Calculated properties

formula; symmetry; system; method; remark; result
3C-silicon carbide; -; strontium-for-silicon substitution, charge state +2, 2 unpaired electrons, free-carrier scattering neglected, defect concentration 1 × 10²⁰ cm⁻³; r2SCAN + T-matrix and Boltzmann transport; "this method missed its lab check on dopants that give free carriers; the defect's scattering is probably a little low; leaves out scattering by the defect's spin or reorientation"; "average phonon-defect scattering rate at 2 THz 3.2 ns⁻¹; average phonon-defect scattering rate at 3 THz 330 ns⁻¹; average phonon-defect scattering rate at 4 THz 130 ns⁻¹; average phonon-defect scattering rate at 6 THz 56 ns⁻¹; average phonon-defect scattering rate at 8 THz 130 ns⁻¹; average phonon-defect scattering rate at 12 THz 110 ns⁻¹"
diamond cubic Si; Fd-3m; S on Si's site, charge +1, 1 unpaired electron, no free-carrier scattering, 1e20 defects/cm³; HSE06 (partly with r2SCAN force constants) + T-matrix and Boltzmann transport; "the same calculation in r2SCAN missed its lab check on dopants that give free carriers; leaves out scattering by the defect's spin or reorientation; from a small supercell, whose images affect the defect strongly"; "average phonon-defect scattering rate at 1 THz 1.3 ns⁻¹; average phonon-defect scattering rate at 1.5 THz 10 ns⁻¹; average phonon-defect scattering rate at 2 THz 78 ns⁻¹; average phonon-defect scattering rate at 3 THz 190 ns⁻¹; average phonon-defect scattering rate at 4 THz 100 ns⁻¹; average phonon-defect scattering rate at 6 THz 110 ns⁻¹"
beta-silicon nitride; -; phosphorus-for-nitrogen substitution, 6h N site, charge +1, 1 unpaired electron, no free-carrier scattering, 1e20 defects/cm³; HSE06 (partly with r2SCAN force constants) + T-matrix and Boltzmann transport; "the same calculation in r2SCAN missed its lab check on dopants that give free carriers; the defect's scattering is probably a little low; leaves out scattering by the defect's spin or reorientation; this method makes the pure crystal's conductivity far too high"; "average phonon-defect scattering rate at 2 THz 3.6 ns⁻¹; average phonon-defect scattering rate at 3 THz 330 ns⁻¹; average phonon-defect scattering rate at 4 THz 180 ns⁻¹; average phonon-defect scattering rate at 6 THz 94 ns⁻¹; average phonon-defect scattering rate at 8 THz 120 ns⁻¹; average phonon-defect scattering rate at 12 THz 130 ns⁻¹"
wurtzite GaN; P63mc; Bi on Ga's site, neutral, 1e20 defects/cm³; r2SCAN + T-matrix and Boltzmann transport; this method missed its lab check; "average phonon-defect scattering rate at 1 THz 0.76 ns⁻¹; average phonon-defect scattering rate at 1.5 THz 9.3 ns⁻¹; average phonon-defect scattering rate at 2 THz 230 ns⁻¹; average phonon-defect scattering rate at 3 THz 89 ns⁻¹; average phonon-defect scattering rate at 4 THz 56 ns⁻¹; average phonon-defect scattering rate at 6 THz 52 ns⁻¹"
wurtzite aluminum nitride; P63mc, no. 186; platinum-for-aluminum substitution, neutral defect with 3 unpaired electrons, concentration 1 × 10²⁰ cm⁻³; r2SCAN + T-matrix and Boltzmann transport; "this method missed its lab check; leaves out scattering by the defect's spin or reorientation"; "average phonon-defect scattering rate at 2 THz 210 ns⁻¹; average phonon-defect scattering rate at 3 THz 69 ns⁻¹; average phonon-defect scattering rate at 4 THz 35 ns⁻¹; average phonon-defect scattering rate at 6 THz 47 ns⁻¹; average phonon-defect scattering rate at 8 THz 87 ns⁻¹; average phonon-defect scattering rate at 12 THz 110 ns⁻¹"
zinc-blende indium arsenide; -; silicon-for-arsenic substitution, 1E20 defects/cc, defect charge -1, free-carrier scattering off; PBEsol (partly with r2SCAN force constants) + T-matrix and Boltzmann transport; "the same calculation in r2SCAN missed its lab check on dopants that give free carriers; the defect's scattering is probably a little low; the host's gap nearly or wholly closes in this functional"; "average phonon-defect scattering rate at 0.5 THz 0.022 ns⁻¹; average phonon-defect scattering rate at 1 THz 0.82 ns⁻¹; average phonon-defect scattering rate at 1.5 THz 21 ns⁻¹; average phonon-defect scattering rate at 2 THz 10 ns⁻¹"
zinc-blende GeSi; F-43m, no. 216; magnesium interstitial defect, ordered model, q = +2, n_def = 1×10²⁰ cm⁻³, without phonon-carrier scattering; HSE06 (partly with r2SCAN force constants) + T-matrix and Boltzmann transport; "the same calculation in r2SCAN missed its lab check on dopants that give free carriers; the real, disordered material conducts heat much less well"; "average phonon-defect scattering rate at 0.5 THz 0.0025 ns⁻¹; average phonon-defect scattering rate at 1 THz 0.049 ns⁻¹; average phonon-defect scattering rate at 1.5 THz 0.34 ns⁻¹; average phonon-defect scattering rate at 2 THz 1.7 ns⁻¹; average phonon-defect scattering rate at 3 THz 28 ns⁻¹; average phonon-defect scattering rate at 4 THz 56 ns⁻¹"
diamond (carbon); -; chlorine interstitial defect, 1E20 defects/cc, defect charge -1, free-carrier scattering off; PBEsol (partly with r2SCAN force constants) + T-matrix and Boltzmann transport; "the same calculation in r2SCAN missed its lab check on dopants that give free carriers; from a small supercell, whose images affect the defect strongly"; "average phonon-defect scattering rate at 4 THz 0.75 ns⁻¹; average phonon-defect scattering rate at 6 THz 11 ns⁻¹; average phonon-defect scattering rate at 8 THz 87 ns⁻¹; average phonon-defect scattering rate at 12 THz 130 ns⁻¹; average phonon-defect scattering rate at 16 THz 150 ns⁻¹; average phonon-defect scattering rate at 24 THz 150 ns⁻¹"
zinc-blende indium phosphide; -; iron-for-indium substitution, charge state -1, 4 unpaired electrons, free-carrier scattering neglected, defect concentration 1 × 10²⁰ cm⁻³; r2SCAN + T-matrix and Boltzmann transport; "this method missed its lab check on dopants that give free carriers; the defect's scattering is probably a little low; leaves out scattering by the defect's spin or reorientation"; "average phonon-defect scattering rate at 0.5 THz 0.030 ns⁻¹; average phonon-defect scattering rate at 1 THz 0.65 ns⁻¹; average phonon-defect scattering rate at 1.5 THz 4.9 ns⁻¹; average phonon-defect scattering rate at 2 THz 24 ns⁻¹; average phonon-defect scattering rate at 3 THz 43 ns⁻¹"
α-Al2O3; R-3c; Mo on Al's site, charge +3, no free-carrier scattering, 1e20 defects/cm³; PBEsol (partly with r2SCAN force constants) + T-matrix and Boltzmann transport; "the same calculation in r2SCAN missed its lab check on dopants that give free carriers; the defect's scattering is probably a little low"; "average phonon-defect scattering rate at 2 THz 2.9 ns⁻¹; average phonon-defect scattering rate at 3 THz 33 ns⁻¹; average phonon-defect scattering rate at 4 THz 350 ns⁻¹; average phonon-defect scattering rate at 6 THz 200 ns⁻¹; average phonon-defect scattering rate at 8 THz 210 ns⁻¹; average phonon-defect scattering rate at 12 THz 210 ns⁻¹"
zinc-blende aluminum phosphide; -; beryllium-for-aluminum substitution, 1E20 defects/cc, defect charge -1, free-carrier scattering off; PBEsol (partly with r2SCAN force constants) + T-matrix and Boltzmann transport; "the same calculation in r2SCAN missed its lab check on dopants that give free carriers; the defect's scattering is probably a little low"; "average phonon-defect scattering rate at 1 THz 0.024 ns⁻¹; average phonon-defect scattering rate at 1.5 THz 0.14 ns⁻¹; average phonon-defect scattering rate at 2 THz 0.57 ns⁻¹; average phonon-defect scattering rate at 3 THz 6.0 ns⁻¹; average phonon-defect scattering rate at 4 THz 31 ns⁻¹; average phonon-defect scattering rate at 6 THz 86 ns⁻¹"
zinc-blende boron arsenide; -; hafnium-for-boron substitution, 1×10²⁰ cm⁻³ defects in the +1 charge state, Hf displaced from the lattice site on relaxation, without phonon–carrier scattering; HSE06 (partly with r2SCAN force constants) + T-matrix and Boltzmann transport; "the same calculation in r2SCAN missed its lab check on dopants that give free carriers; from a small supercell, whose images affect the defect strongly"; "average phonon-defect scattering rate at 1.5 THz 3.1 ns⁻¹; average phonon-defect scattering rate at 2 THz 30 ns⁻¹; average phonon-defect scattering rate at 3 THz 250 ns⁻¹; average phonon-defect scattering rate at 4 THz 130 ns⁻¹; average phonon-defect scattering rate at 6 THz 100 ns⁻¹; average phonon-defect scattering rate at 8 THz 100 ns⁻¹"
B4 zinc oxide; -; iron-for-zinc substitution, charge state +1, 5 unpaired electrons, free-carrier scattering neglected, defect concentration 1 × 10²⁰ cm⁻³; r2SCAN + T-matrix and Boltzmann transport; "this method missed its lab check on dopants that give free carriers; the defect's scattering is probably a little low; leaves out scattering by the defect's spin or reorientation"; "average phonon-defect scattering rate at 1.5 THz 0.28 ns⁻¹; average phonon-defect scattering rate at 2 THz 0.94 ns⁻¹; average phonon-defect scattering rate at 3 THz 9.9 ns⁻¹; average phonon-defect scattering rate at 4 THz 17 ns⁻¹"
diamond-cubic Ge; Fd-3m; interstitial B, charge +1, no free-carrier scattering, 1e20 defects/cm³; PBEsol (partly with r2SCAN force constants) + T-matrix and Boltzmann transport; "the same calculation in r2SCAN missed its lab check on dopants that give free carriers; from a small supercell, whose images affect the defect strongly; the host's gap nearly or wholly closes in this functional; the force constants are rough"; "average phonon-defect scattering rate at 0.5 THz 0.0095 ns⁻¹; average phonon-defect scattering rate at 1 THz 0.30 ns⁻¹; average phonon-defect scattering rate at 1.5 THz 7.3 ns⁻¹; average phonon-defect scattering rate at 2 THz 45 ns⁻¹; average phonon-defect scattering rate at 3 THz 100 ns⁻¹; average phonon-defect scattering rate at 4 THz 49 ns⁻¹"
MgO; Fm-3m; As on Mg's site, charge +1, no free-carrier scattering, 1e20 defects/cm³; r2SCAN + T-matrix and Boltzmann transport; "this method missed its lab check on dopants that give free carriers; the defect's scattering is probably a little low"; "average phonon-defect scattering rate at 2 THz 0.49 ns⁻¹; average phonon-defect scattering rate at 3 THz 5.2 ns⁻¹; average phonon-defect scattering rate at 4 THz 170 ns⁻¹; average phonon-defect scattering rate at 6 THz 69 ns⁻¹; average phonon-defect scattering rate at 8 THz 82 ns⁻¹; average phonon-defect scattering rate at 12 THz 130 ns⁻¹"
cubic boron nitride; F-43m, no. 216; molybdenum-for-boron substitution, charge state +1, 2 unpaired electrons, free-carrier scattering neglected, defect concentration 1 × 10²⁰ cm⁻³; r2SCAN + T-matrix and Boltzmann transport; "this method missed its lab check on dopants that give free carriers; the defect's scattering is probably a little low; leaves out scattering by the defect's spin or reorientation"; "average phonon-defect scattering rate at 3 THz 4.9 ns⁻¹; average phonon-defect scattering rate at 4 THz 100 ns⁻¹; average phonon-defect scattering rate at 6 THz 110 ns⁻¹; average phonon-defect scattering rate at 8 THz 52 ns⁻¹; average phonon-defect scattering rate at 12 THz 74 ns⁻¹; average phonon-defect scattering rate at 16 THz 110 ns⁻¹"
bixbyite indium oxide; Ia-3, no. 206; iron interstitial defect, charge state +2, 4 unpaired electrons, free-carrier scattering neglected, defect concentration 1 × 10²⁰ cm⁻³; r2SCAN + T-matrix and Boltzmann transport; "this method missed its lab check on dopants that give free carriers; the defect's scattering is probably a little low; leaves out scattering by the defect's spin or reorientation; rough, as an atom is too loosely held to be harmonic"; "average phonon-defect scattering rate at 0.5 THz 0.38 ns⁻¹; average phonon-defect scattering rate at 1 THz 11 ns⁻¹; average phonon-defect scattering rate at 1.5 THz 100 ns⁻¹; average phonon-defect scattering rate at 2 THz 170 ns⁻¹; average phonon-defect scattering rate at 3 THz 110 ns⁻¹; average phonon-defect scattering rate at 4 THz 94 ns⁻¹"
zinc-blende aluminum antimonide; -; tin-for-antimony substitution, 1E20 defects/cc, defect charge -1, free-carrier scattering off; HSE06 (partly with r2SCAN force constants) + T-matrix and Boltzmann transport; "the same calculation in r2SCAN missed its lab check on dopants that give free carriers; the defect's scattering is probably a little low; the change in the bonds probably reaches beyond the atoms calculated"; "average phonon-defect scattering rate at 0.5 THz 0.0044 ns⁻¹; average phonon-defect scattering rate at 1 THz 0.083 ns⁻¹; average phonon-defect scattering rate at 1.5 THz 1.1 ns⁻¹; average phonon-defect scattering rate at 2 THz 12 ns⁻¹; average phonon-defect scattering rate at 3 THz 14 ns⁻¹"